ωB97X-D3(BJ) gives gas-phase protolytic ligand exchange between Ga(CH3)3 and HN(CH3)2 forming Ga(N(CH3)2)(CH3)2 and CH4 a length of the newly formed Ga–N bond in the first product of 1.83 angstrom, a Mayer bond order (MBO) of the newly formed Ga–N bond in the first product of 1.11, a charge on Ga in the first product from Hirshfeld population analysis of 0.51 e, a length of the new hydrogen–carbon bond in the second reaction product of 1.10 angstrom and a second-product Mayer bond order for the newly created H–C bond of 1.00.

B3LYP-D4/C-PCM gives the first transition state in the aqueous cleavage of the Ga-N bond of Ga(OH)2(H2O)-NH2 (a cluster model of GaN) by H3PO4 (3 further explicit waters, etchant at 1 mol/L, a path on which the metal first binds the new group; at this point: Ga-O forms) a Ga–N(leaving group) distance of 2.025 angstrom, an abs(ν_imag) of 78 1/cm, a Ga···O distance for the bond being formed of 2.632 angstrom and a bond angle between the attacking and departing groups of 173 °.